tetragonal SnBeAg$_2$Te$_4$ [I$\bar{4}$2m, No. 121], p-type carriers / r2SCAN + spin-orbit coupling (remark: The undoped crystal's own electrons and holes change the coefficient by 10 μV/K or more up to 10²⁰ per cm³ at 300 K, up to 10²⁰ at 600 K and up to 10²¹ at 900 K, and the second set's often at heavier doping and lower temperature too. Those values, of which some even have their sign reversed, hang on the overlap, and on giving electrons and holes the same relaxation time. r2SCAN can close a real gap) / thermopower S with 1e+18 carriers/cm³ at 300 K: -2 uV/K / thermopower S with 1e+19 carriers/cm³ at 300 K: 2 uV/K / thermopower S with 1e+20 carriers/cm³ at 300 K: 31 uV/K / thermopower S with 1e+21 carriers/cm³ at 300 K: 46 uV/K